Computed values

Mo3Co3Al2 (#155) by MACE-MPA-0 (machine-learned potential) => Hill shear modulus 53.00 GPa, polycrystalline Young's modulus (Hill) 146.7 GPa, elastic stiffness coefficient c11 289.2 GPa, elastic stiffness coefficient c12 195.9 GPa, elastic stiffness coefficient c13 161.7 GPa, elastic stiffness coefficient c33 278.9 GPa
HfZrTa2Se8 (Cm) by r2SCAN+SOC => near-Fermi-level density of states (DOS, window half-width ≈ 0.4 eV) 0.393 states/eV per atom
Zr2Ta3Ge4 (#14), (010)-oriented surface, 13.9-Å-thick slab by PBEsol => workfunction 3.7 eV
Ti2Fe2Rh2GaAl (#115), neutral Ti_Fe center, 32-atom supercell, referenced to the pure elements by MACE-MPA-0 (machine-learned potential) => E_f 0.8 eV
Ca2Pt2Pd2P3 (#119), (100)-oriented surface, 6.1-Å-thick slab by r2SCAN (remark: doubtful) => near-Fermi-level density of states (DOS, window half-width ≈ 0.2 eV) 0.433 states/eV per atom
Hf2PtGa2 (#12), (100)-oriented surface, 9.0-Å-thick slab by SG4 => near-Fermi-level density of states (DOS, window half-width ≈ 0.2 eV) 0.751 states/eV per atom
TaMoSe4 (#8), freestanding sheet, number of layers: 1 by PBEsol => computed E_gap 0.2 eV
MgScPd5Pt (#24) by r2SCAN => density ρ 10.70 g/cc, mean distance to the closest neighbouring atom 2.781 Å, lattice parameter a 5.593 Å, cell parameter along the b axis 5.593 Å, cell parameter along the c axis 15.80 Å, average bond length from Pd to its 12 closest atoms 2.796 Å
Pd7Cu3 (#12), neutral O_i center, 30-atom simulation cell by SOGGA => near-Fermi-level density of states (DOS, window half-width ≈ 0.4 eV) 1.076 states/eV per atom
Sn7Ge6Si3 (#156), neutral V_Sn center (site 6 of 7), 48-atom simulation cell by HSE06 => near-Fermi-level density of states (DOS, window half-width ≈ 0.4 eV) 0.139 states/eV per atom
Fe3As (#221), (111)-oriented surface, 4.1-Å-thick slab by HSE06 (remark: doubtful: it includes the strain energy of another functional's geometry) => surface energy γ 1.3 J/m2
H6AlO4I (C2/c) by TASK => computed largest energy gap near the Fermi level 6.984 eV, computed HOMO-LUMO gap 6.984 eV
W3Te4 (#148), (10-11)-oriented surface, 14.1-Å-thick slab by SOGGA (remark: doubtful: it includes the strain energy of another functional's geometry) => surface energy γ 0.4 J/m2
Ta2S (#129), freestanding sheet, number of layers: 1 by HSE06+D3(BJ) => near-Fermi-level density of states (DOS, window half-width ≈ 0.2 eV) 0.585 states/eV per atom
TiNi2Te3 (#11) by SevenNet-l3i5 (machine-learned potential) (remark: doubtful: it includes the strain energy of another functional's geometry) => formation energy per atom -0.5 eV per atom
La2AgAu3Sn4 (#115), neutral Au_La center, 30-atom simulation cell by r2SCAN+SOC => near-Fermi-level density of states (DOS, window half-width ≈ 0.4 eV) 0.357 states/eV per atom
CsIn5S8 (#12), neutral V_In center (site 2 of 3), 28-atom simulation cell by HSE06 => computed HOMO-LUMO gap 0.872 eV, net μ_spin per cell 1 Bohr magnetons, max. atomic spin moment ms 0.352 Bohr magnetons
GaB4As3PSb (#1) by PBEsol => harmonic average of the effective mass of holes over crystal directions 0.227 m_e, mixing energy relative to GaB4P4Sb and GaB4As4Sb in the I-4 structure 1.546 meV/atom
Li3CuCl4 (#160), neutral V_Cl center (site 3 of 4), 32-atom simulation cell by r2SCAN+rVV10 => net μ_spin per cell 1 Bohr magnetons, max. atomic spin moment ms 0.040 Bohr magnetons
Mo2P3As (Cm), (010) surface, 4.7 Å film by PET-OMAD-S (machine-learned potential) => surface energy γ 2.3 J/m2
ScAl2 (#194), (10-10)-oriented surface, 13.8-Å-thick slab by HSE06 (remark: doubtful: it includes the strain energy of another functional's geometry) => surface energy γ 1.4 J/m2
CsTlCdTiO4 (#82) by HSE06 => computed E_gap 4.1 eV
MnNi6Zn (#187), neutral Zn_Ni center (site 1 of 2), 24-atom supercell, referenced to the pure elements by PBEsol => E_f -0.2 eV
NbWMo2 (#216), (110)-oriented surface, 6.7-Å-thick slab by HISS => computed E_gap 0.0 eV
Co3Si (#225), neutral Si_Co center (next to 8 Co), Co-rich case, periodic cell with 32 atoms by r2SCAN-L (remark: doubtful: it includes the strain energy of another functional's geometry) => E_f 0.3 eV
BaCuBi (#109), (110)-oriented surface, 5.0-Å-thick slab by r2SCAN => E_vac − E_CBM 3.1 eV
Ba2SnTiO6 (#225), Ga_Ti center, 1-in-4 replacement by PBEsol => substitution energy E_sub 6.1 eV
Mg2NiBr6 (#12), Cl_Br center (next to 2 Mg and 1 Ni), 1-in-18 replacement by r2SCAN+rVV10 => substitution energy E_sub -0.4 eV
SrCaRu2Ge2 (P4mm), neutral Ru interstitial, 24-atom cell by N12 => near-Fermi-level density of states (DOS, window half-width ≈ 0.4 eV) 0.574 states/eV per atom
hexagonal zinc selenide, Si_Se center, 1-in-18 replacement by HISS => computed largest energy gap near the Fermi level 1.004 eV, computed HOMO-LUMO gap 0.994 eV, net μ_spin per cell 2 Bohr magnetons, max. atomic spin moment ms 0.525 Bohr magnetons [experiment: undoped ZnSe (wurtzite, P63mc): band gap = 2.8 eV (300 K, direct)]
V3S4 (P63/m), B substituting for S (6-fold site), 1 in 16 by HSE06 => near-Fermi-level density of states (DOS, window half-width ≈ 0.4 eV) 0.268 states/eV per atom
HfAuZn4 (#191), (11-20)-oriented surface, 4.3-Å-thick slab by PET-MAD-S 1.6 (machine-learned potential) => surface energy γ 1.2 J/m2